Calculated properties

When single Rh atom on freestanding pristine monolayer 1H-MoTe2 is calculated with RPBE on r2SCAN+rVV10 geometries (remark: not checked against measurements; a trap on the path costs more to leave), the barrier to cross the sheet from its landing position is 0.90 eV.

When a surface Co atom (bonded to 9 Co, and to Cl of the adsorbate; level with the adsorbate-free surface's top heavy atom; one of 3 alike) beside the adsorbed product of the step HfCl4 → HfCl3* + Cl* on Co(0001) (clean surface) (adsorbed at a surface density of 1.19 × 10¹⁴ per cm²) is calculated with RPBE ΔSCF on r2SCAN+rVV10 geometries (remark: its lab check passed, but had no case like this; its calibration, in a metal, may not carry over; the product may have lower forms; about the mean of a spin-split line), the binding energy of the Co 2p3/2 photoemission line (zero at the Fermi level, calibrated using one measured line) is 778.09 eV.

When monoclinic (P21/c) Hf0.5Zr0.5O2 with Ti on 6.25% of the cation sites (clamped to the polar phase's (001) plane at +2% biaxial strain, in its own lowest orientation, one quasi-random Hf15Zr15Ti2O64 cell) is calculated with DFT-r2SCAN (remark: not checked against measurements), the εr^S (static, mean) is 20.3, the static permittivity normal to the film at fixed strain, with its long axis in the film's plane and its twofold axis in the film's plane is 23.6, the average ion-clamped dielectric constant ε∞ is 4.80, the ε_min^S (static, smallest principal value) is 16.5, the intermediate principal static dielectric constant (strain-clamped) is 20.6 and the largest principal static εr at constant strain is 23.8.

We ran HSE06//r2SCAN+rVV10 on aminated m-HfO2(001) (initially 3.8 μ-NH2 nm⁻² and 3.8 μ-OH nm⁻²) at an adsorbed HCl coverage of 3.8 nm⁻² (cell area 1.05 nm²) (remark: a rebuilt layer, which a real surface needn't reach; the starting surface has a lower form) and found that its highest occupied energy level of the slab with respect to vacuum is -6.53 eV and its absolute conduction band edge energy of the slab (vacuum scale) is -1.34 eV.

We ran rev-vdW-DF2 on Sn(NMe2)4 adsorbed on W(110), with half a layer of O in threefold hollows (2×1) (molecularly adsorbed at 0.88 per nm²) (remark: not checked against measurements; at best metastable, as a reacted form is lower in r2SCAN+rVV10) and found that its E_ads (negative for stable adsorption) is -2.18 eV.

We ran HSE06 on r2SCAN geometries on interstitial Al in a-SiN:H with 20 at.% H (total charge +3, EF halfway between the band edges, sample mean over cells with the metal at each cell's lowest-energy site) (remark: not checked against measurements; the glass is a bond-switching model; the guest binds to a flaw of the glass in some cells) and found that its solution energy referenced to the isolated Al atom is -1.29 eV.

We ran r2SCAN-D4/SMD//B3LYP-D4 with no outer waters on the aqueous conversion of [Sr(C4H4O6)(H2O)7] (capped square antiprismatic, singlet, ligand bound by 2 carboxyl O, protonated at alcohol O ×2) to [Sr(C4H4O6)(H2O)6] (dodecahedral, singlet, ligand bound by 2 carboxyl O, protonated at alcohol O ×2) (balanced by liquid water; ligand, in any protonation state: L-tartrate) (remark: not checked against measurements) and found that its standard free energy change ΔG° at 25 °C is -9.2 kJ mol⁻¹.

When an O atom (in C5H8O2; bonded to C, and to Si of the surface; accepting an H bond from O) of reacted acetylacetone (enol) (turned into C6H11O2 (with CH3 from the slab, on Si)) on α-cristobalite SiO2(101) with 4.9 Si-CH3 per nm² (coverage 0.61 per nm²) is calculated with r2SCAN ΔSCF on r2SCAN+rVV10 geometries (remark: not checked against measurements; other products may be lower), the O 1s CLS w.r.t. the C-bound O site of gas-phase H(acac) is -0.42 eV, the initial-state part of the O 1s shift (relative to O bonded to C in gaseous Hacac) is 0.34 eV and the final-state (screening) part of the O 1s shift (relative to O bonded to C in gaseous Hacac) is -0.76 eV.

We ran PBEsol ΔSCF on r2SCAN+rVV10 geometries on an Al atom (bonded to 4 Mo of the surface) of the adsorbed product of the step AlMe* → Al* + Me* (earlier: AlMe3 monomer dissociates at its bond to Me, then the fragment gives Me to the face) on Mo(110) (clean surface) (adsorbed at a surface density of 0.89 × 10¹⁴ per cm²) (remark: its lab check passed, but had no case like this; its calibration, in a metal, may not carry over; the product may have lower forms) and found that its binding energy of the Al 2p3/2 photoemission line (zero at the Fermi level, calibrated using one measured line) is 71.96 eV.

When a-InGaZnO4 (cooled at 3 K/ps) with interstitial O (at a site where it rests at charge 0 as a peroxide ion, with O bonded to Ga at 2.06 Å, In at 2.37 Å, In at 2.44 Å, and O bonded to Ga at 1.86 Å, In at 2.44 Å) is calculated with HSE06 (relaxed in HSE06) (remark: a learned potential made the glass; not checked against measurements, and a related check on crystals missed; one site in one model; includes a lasting rearrangement of the glass), the Ec − ε(1−/0) is 0.44 eV, the ε(2−/0) − Ev is 1.72 eV and the acceptor ionization energy (1−/0) is 2.20 eV.

We ran PBE0-D3(BJ)//ωB97X-D3(BJ) on the gas-phase dissociation SrBr2 → SrBr + Br (remark: not checked against measurements) and found that its D_0 is 4.24 eV.

We ran r2SCAN+rVV10 on the reaction Si2H6(g) + H* → SiH3* + SiH4(g) (exchange with a surface group; the molecule's Si atom gives one of its own H atoms to the leaving group, and takes the surface's) at a surface Si atom on H-covered Si(110) (1.25 nm² cell) and found that its ΔE_ZPE of the intrinsic activation barrier (adsorbed state → TS) is -0.04 eV, its zero-point correction to ETS, with the separated reactants as the zero of energy is -0.02 eV, its ΔZPE_ads before reaction is 0.02 eV and its ZPE correction to the reaction energy, separated reactants → separated products is 0.00 eV.

When the reaction CH3C(C)CH2(a) → CH3C(C)CH(a) + H(a) on Al-terminated γ-TiAl(110) is calculated with r2SCAN+rVV10//rev-vdW-DF2 (remark: not checked against measurements; the slab's lower magnetic state isn't used), the reaction energy for separately adsorbed reactants and products is -0.48 eV.

We ran DFT-r2SCAN on a Ga atom (bonded to 4 O; 3.00 Å from the defect) at interstitial H (charge -1; as a hydroxyl; nearest metals In at 2.6 Å, Ga at 2.8 Å, Ga at 2.8 Å, In at 2.9 Å and Ga at 3.0 Å) in amorphous In-Ga oxide (In:Ga = 3:1) (remark: such values missed their lab check; a learned potential made the glass; it may ionize in a larger cell; metals trap two of the electrons, and in HSE06 such forms are almost never as stable as charge +1) and found that its ⁷¹Ga NMR quadrupolar coupling parameter C_Q is 22.6 MHz and its quadrupole asymmetry parameter η is 0.36.

When an O vacancy (charge +1; the missing O was bonded to 2 In and 1 Ga; nearest metals Ga at 1.7 Å, In at 2.2 Å, In at 2.4 Å, Ga at 3.2 Å and Zn at 3.4 Å) in amorphous InGaZnO_x (In/Ga/Zn molar ratio 3/1/2) is calculated with DFT-HSE06 (remark: not checked against measurements; a learned potential made the glass; it may ionize in a larger cell), the relative energy E_rel (zero at the mean of the two neighboring charge states, positive for a never-stable form) is 1.39 eV.

We ran scalar-relativistic r2SCAN on an isolated pair of neutral Ga and Cs atoms (lowest electronic state found, classical scattering by the repulsive part of the potential, Cs striking Ga at rest, by laboratory energy) (remark: not checked against measurements) and found that its stopping cross section due to elastic nuclear collisions at 291 eV is 646 eV Å², its stopping cross section due to elastic nuclear collisions at 872 eV is 1190 eV Å², its stopping cross section due to elastic nuclear collisions at 2906 eV is 2190 eV Å² and its stopping cross section due to elastic nuclear collisions at 8719 eV is 3450 eV Å².

When an O atom (neighbours Ga at 1.81 Å (which has 4 O), Ga at 1.85 Å (4 O), Zn at 2.13 Å (4 O), In at 2.35 Å (6 O); 3.1 Å from the defect) at an O vacancy (charge +2; the missing O was bonded to 1 In, 1 Ga and 2 Zn; nearest metals Zn at 2.3 Å, Zn at 2.3 Å, Ga at 2.9 Å, Ga at 3.2 Å and In at 3.7 Å) in amorphous InGaZnO_x (In/Ga/Zn molar ratio 4/2/3) (spectral broadening 1 eV, measured ZnO peak used as the energy calibration standard) is calculated with r2SCAN with half a core hole (remark: not checked against measurements; a learned potential made the glass; includes a lasting rearrangement of the glass), the oxygen K-edge photoabsorption cross section at peak 1 of 3 is 1.20 Mb, the peak absorption cross section at the oxygen K edge (2nd peak out of 3) is 1.25 Mb and the O K-edge XAS peak height (absolute cross section, 3rd of 3 peaks) is 0.68 Mb.

When the reaction SiI3OCH(CH2N(CH3)2)(CH3)* → SiI2OCH(CH2N(CH3)2)(CH3)* + I* on Ni/Si-terminated NiSi(111) is calculated with RPBE//rev-vdW-DF2 (remark: not checked against measurements), the reaction energy for separately adsorbed reactants and products is -1.22 eV.

When the reaction Ga* + DME(g) → Ga(DME)* (DME = 1,2-dimethoxyethane) at a top Ga atom (originally bonded to 3 F and 2 O) on β-Ga2O3(010) slab with a fluorinated surface holding 11.6 F per nm² (cell area 1.37 nm²) is calculated with RPBE//r2SCAN+rVV10 (remark: not checked against measurements; the surface is metastable, as it has a lower form), the reaction energy of ligand uptake is -0.02 eV.

We ran rev-vdW-DF2 on the reaction Ru(chd)(CO)3* → Ru(CO)3* + chd* on Ru(0001) precovered with 10.1 H per nm² (1.59 nm² cell, chd: 1,3-cyclohexadiene) (remark: this method missed its lab check on clean surfaces' barriers; the barrier may be too high, as the path starts above the reactants' lowest state; the search may have missed a lower arrangement of the layer; only an estimate, as no saddle converged) and found that its reaction barrier measured from the adsorbed reactant is 1.50 eV and its saddle-point energy with respect to the gaseous reactant is -1.63 eV.

When the point defect Ga(C) in cubic diamond (C) (ground-state configuration in each charge state) is calculated with DFT-r2SCAN, the one third of the trace of the isotropic elastic dipole tensor, Tr(P)/3, in the -1 charge state with the Fermi energy at the valence-band edge (positive if the defect expands the lattice) is 30.8 eV.

When one N2 molecule in organosilicate glass (SiCOH) with CH3/Si = 1/3 (Si30C10O55H30 model) (bottleneck of one cell, d(center–nearest atom) = 0.53 Å in the unperturbed host, guest–host d_min = 2.46 Å for N···H) is calculated with r2SCAN+rVV10 (remark: not checked against measurements; the glass is a bond-switching model), the activation energy for permeation, from the gas phase to the top of the easiest path through the glass is 0.56 eV, the migration energy Em (deepest site to the peak of the lowest-barrier path across the glass) is 0.81 eV and the ZPE-corrected minus uncorrected permeation barrier is 0.04 eV.

When Ge–H bond cleavage by H2O in the Ge(GeH3)2(SiH3)–H cluster model of SiGe in aqueous solution (direct pathway with no adduct intermediate, in pure water, 3 extra water molecules treated explicitly) is calculated with LC-ωPBE-D3(BJ)/SMD//B3LYP-D4 (remark: this method missed its lab check; ωB97M-V's barriers for Ge and SiGe are far above those from measured etch rates), the Gibbs energy of activation at 25 °C taken as the largest increase from the reactants or any preceding minimum is 197.8 kJ mol⁻¹ and the base-10 logarithm of the per-bond Eyring rate (s⁻¹) in neat water at 25 °C is -21.9.

We ran G0W0@r2SCAN + r2SCAN relaxation energies on the point defect Ti(Si) in β-Si3N4 (P63/m) (remark: less sure for a partly filled d or f shell; the carriers may be the host's own; a charge may not be stable; the host's gap may be too narrow; not converged with the cell's size; not checked against measurements) and found that its ε(2−/1−) − Ev is 5.75 eV.